[HSE06] m-zirconium dioxide, defect pair of substitutional Mg on the Zr site and substitutional Cl on the O site, charge -2, spin 1/2, on the O site with 3 Zr at a mean 2.09 Å, about C1 symmetry, nucleus: Zr with 7 O at 2.05 to 2.29 Å, 3.29 Å from the atom with the most spin (remark: not checked against measurements): ⁹¹Zr nuclear quadrupole coupling constant (NQCC) = -21.3 MHz, asymmetry parameter of the electric-field-gradient (EFG) tensor = 0.19